Calculated properties

Crystal & Space group & System & Functional & Result \\
\hline
Gd5O12Y3 & #24 & - & Boltzmann equation in r²SCAN & coherence fraction κ_C/(κ_P + κ_C) at 300 K from r2SCAN BTE calculations 5.79 %; r2SCAN Boltzmann-equation mean phonon linewidth relative to frequency at 300 K 1.47 % \\
Co3Mn3Sb4Te2 & #164 & - & DFT-r2SCAN & net spin moment 0.6 μ_B/atom \\
tetragonal strontium molybdate(VI) & - & (001) slab & DFT-r2SCAN & ionization energy 7.4 eV \\
Ba2Au3Zn & Fmmm & - & DFT-r2SCAN & plasma frequency anisotropy ω_p,mid/ω_p,max along the principal axes 0.96; solar absorption efficiency of a flat surface 45 %; visible light transmittance of a film 200 nm thick 0.00 %; −Re(ε)/Im(ε) at a wavelength of 555 nm 0.52; reflectivity R(λ = 555 nm) 53 %; reflectivity difference ΔR between polarisations at λ = 555 nm 33 points \\